Simulation summary

amorphous oxide with a metal composition of In:Ga:Zn = 2:1:3, O atom (bonded to 2 In and 1 Ga; to 2 In, 1 Ga and 1 Zn without the defect; 2.84 Å from the defect) at an O vacancy (charge +2; the missing O was bonded to 2 In and 2 Zn; nearest metals In at 2.4 Å, In at 2.4 Å, Zn at 2.6 Å, Zn at 3.4 Å and Zn at 3.5 Å); r2SCAN meta-GGA (remark: such values missed their lab check; a learned potential made the glass); oxygen-17 quadrupolar coupling C_Q 4.25 MHz; asymmetry η_Q of the quadrupole coupling tensor 0.55
amorphous In-Ga-Zn oxide (In:Ga:Zn = 10:1:1), O atom (bonded to 2 In and 1 Zn; to 3 In and 1 Zn without the defect; 3.85 Å from the defect) at an O vacancy (charge 0; the missing O was bonded to 3 In; nearest metals In at 2.1 Å, In at 2.2 Å, In at 2.8 Å, In at 3.6 Å and In at 3.6 Å); HSE06 on r²SCAN geometries (remark: such values missed their lab check; a learned potential made the glass; it may ionize in a larger cell; includes a lasting rearrangement of the glass); oxygen-17 quadrupolar coupling C_Q 4.43 MHz